Calculated properties

antipolar orthorhombic (Pbca) ZrO2 with Si on 6.25% of the cation sites, clamped to the polar phase's (111) plane at +1% biaxial strain, in its own lowest orientation, one quasi-random Zr30Si2O64 cell by r2SCAN+rVV10 => average Bader charge per Si atom 3.27 e, average Bader charge per Zr atom 2.69 e, average Bader charge per O atom -1.36 e
polar orthorhombic (Pca21) HfO2 with Si on 6.25% of the cation sites, (001) film at 0% biaxial strain, one quasi-random Hf30Si2O64 cell by r2SCAN+rVV10 => average Bader charge per Si atom 3.30 e, average Bader charge per Hf atom 2.73 e, average Bader charge per O atom -1.38 e